hybrid DFT (HSE06) run on c-indium oxide, F_O-Mg_In pair, charge +1, spin 1/2, on the In site with 6 O at a mean 2.18 Å, about C1 symmetry, nucleus: In with 5 O at 2.08 to 2.19 Å, 2.57 Å from the atom with the most spin (remark: the isotropic part lacks core polarization) finished: principal ¹¹⁵In hyperfine value (smallest in size) = -223 MHz, principal ¹¹⁵In hyperfine value (middle in size) = -226 MHz, principal ¹¹⁵In hyperfine value (largest in size) = -227 MHz
transition-state theory on optB88-vdW//r²SCAN+rVV10 (no better than guessing on published processes) run on bare W(110) against amorphous Si3N4 having 4.3 NH2 and 4.3 NH sites per nm², initial uptake of HfI4 after the inhibitor bis(dimethylamino)dimethylsilane (100 Pa; a layer with a one-molecule gap in each cell wherever it stays), p_precursor = 10 Pa (remark: r2SCAN+rVV10 missed its lab check on sticking probabilities; first steps on ideal surfaces, not a film's selectivity; one patch of a glass that a learned potential made; the slab has a lower form; this approach missed its lab check on selectivity; uptake on Si3N4 may be too high; uptake on W(110) may be too high) finished: log10 of the uptake rate on W(110) over that on Si3N4 (150 °C) = 0.0, log10 of the uptake rate on W(110) over that on Si3N4 (250 °C) = 0.0, log10 of the uptake rate on W(110) over that on Si3N4 (350 °C) = 0.0
r²SCAN + transition-state theory with r²SCAN vibrations run on adsorbed Al atom on the Al termination of D0_22-ordered Al3Nb(001), most stable termination, unreconstructed (remark: this method missed its lab check on pure metals' adatoms; this ideal face wouldn't be stable in equilibrium) finished: log10 of the defect's own diffusion coefficient in cm²/s at 300 °C = -9.0
DFT (r2SCAN) run on selenium-doped GaAs (F-43m) with a dopant concentration of 6.9×10²⁰ atoms/cm³ (3.12% of the arsenic replaced), neutral dopants arranged periodically, fixed undoped r2SCAN cell, without spin-orbit interaction (remark: the same calculation in HSE06 missed its lab check) finished: calculated change in the band gap on doping (between the host-like band edges) = -0.031 eV
rev-vdW-DF2 on r²SCAN+rVV10 geometries run on organosilicate glass (SiCOH) with CH2 as a quarter of its bridges (modelled as Si32C16O48H32), reaction Si-C + HCl → Si-Cl + H-C of one molecule with one Si-C bond, lowest found in a search over such bonds (remark: barely checked against measurements; the glass is a bond-switching model; probably about 0.2 eV too low, to judge by coupled cluster on molecules) finished: transition-state energy (relative to the free gas and the empty glass) = 1.06 eV
PBE0-D3(BJ)//ωB97X-D3(BJ) run on the gas-phase ligand exchange IrF6 + BCl3 → IrClF5 + BCl2F (remark: not checked against measurements; strong spin-orbit coupling is left out) finished: transition-state enthalpy at 298 K (relative to the separated reactants, quartet path, step 1 of 2) = 62.6 kJ/mol
rev-vdW-DF2 run on H2S adsorbed on bare Ni(100), coverage 1.04 per nm², reacted: split into S (on Ni) and 2 × H (on Ni), 2 S-H bonds opened (remark: the same calculation in r2SCAN+rVV10 missed its lab check; other products may be lower) finished: reactive adsorption energy from the gas (negative if exothermic) = -3.83 eV
harmonic transition-state theory on optB88-vdW//rev-vdW-DF2 run on IrCl(CO)3* + AlCl2* → Ir(CO)3* + AlCl3* step on the (110) surface of IrAl with mixed Al/Ir termination (remark: the same calculation in rev-vdW-DF2 missed its lab check on barriers; only an estimate, as no saddle converged) finished: log10 of the forward rate constant in s⁻¹ (200 °C, per site at unit coverages) = 13.0, log10 of the forward rate constant in s⁻¹ (300 °C, per site at unit coverages) = 13.1, log10 of the forward rate constant in s⁻¹ (400 °C, per site at unit coverages) = 13.1, log10 of the backward rate constant in s⁻¹ (300 °C, per site at unit coverages) = 7.1
r²SCAN molecular dynamics run on β-Si3N4(0001) with 6.0 Si-H and 6.0 NH per nm², recoil ejection of NH from the surface, recoil: 11.21 eV to whole NH, direction: outward normal, N-Si bonds to surface: 2, depth of group's N below highest atom: 1.22 Å, cell: 1.50 nm², temperature: 0 K, one trajectory finished: force pulling the NH back (at 4.62 fs) = 6.10 eV/Å, force pulling the NH back (at 10.03 fs) = 6.35 eV/Å, force pulling the NH back (at 16.78 fs) = 3.69 eV/Å, force pulling the NH back (at 24.39 fs) = 2.64 eV/Å, force pulling the NH back (at 35.98 fs) = 1.35 eV/Å, force pulling the NH back (at 52.7 fs) = 0.89 eV/Å
ωB97M-V//ωB97X-D3(BJ) run on SeBr(g) + e⁻ → Se⁻(g) + Br(g) (remark: not checked against measurements) finished: thermochemical threshold energy at 0 K = 0.25 eV
PW6B95-D3(BJ)//ωB97X-D3(BJ) run on product complex of the vapor-phase ligand redistribution Hf(CH3O)4 + Al(CH3)3 → Hf(CH3O)3(CH3) + Al(CH3O)(CH3)2, singlet spin state (remark: not checked against measurements) finished: enthalpy at 298 K relative to the separated reactants = -172.5 kJ/mol
DFT (r2SCAN) run on gallium arsenide (GaAs), Si_As-Vac_As pair, charge +2, atom: As with 4 Ga at 2.39 to 2.50 Å, 4.0 Å from the defect finished: Bader charge of As (ground state) = -0.66 e, change in the Bader charge of As (from the perfect crystal) = 0.01 e
r²SCAN+rVV10 run on tetragonal P42/nmc ZrO2 with Al substituting 6.25% of the cation sites and charge-compensating vacancies on 1.56% of the O sites, lattice-matched to the polar phase's (001) plane under -2% biaxial strain, own minimum-energy orientation, cation disorder from a single Zr30Al2O63 SQS finished: effective coordination number of Al = 4.0, mean bond length of Al = 1.818 Å, effective coordination number of Zr = 6.7, mean bond length of Zr = 2.138 Å, effective coordination number of O = 3.2, mean bond length of O = 2.111 Å
r²SCAN ΔSCF on r²SCAN+rVV10 geometries run on amorphous Al2O3 bearing 7.2 fluorine atoms per square nanometer, surface Al atom (bonded to 4 O; 2.9 Å below the surface's top heavy atom; one of 2 alike) (remark: its lab check passed, but had no case like this; one small patch, and a learned potential made the glass; the surface is metastable, as it has a lower form; its calibration, in a metal, may not carry over) finished: core-level Al 2p3/2 binding energy (from the vacuum level, calibrated to one measured line) = 80.53 eV
r²SCAN+rVV10 run on PhNH2 on bare Mo(110), adsorbed without dissociation, 0.89/nm² finished: shortest bond from adsorbate C to surface Mo = 2.20 Å, shortest bond from adsorbate N to surface Mo = 2.30 Å, largest change in C-C bond length on adsorption = 0.076 Å, largest change in C-N bond length on adsorption = 0.046 Å, largest change in C-H bond length on adsorption = 0.021 Å
HSE06 on r²SCAN geometries run on aluminum nitride (AlN) (space group #186), wurtzite-type, uniaxial deformation normal to (11-20) without Poisson relaxation (remark: past the first instability in r2SCAN; on a coarse k-mesh that may miss the band edges) finished: band gap (at r2SCAN's highest stress) = 2.90 eV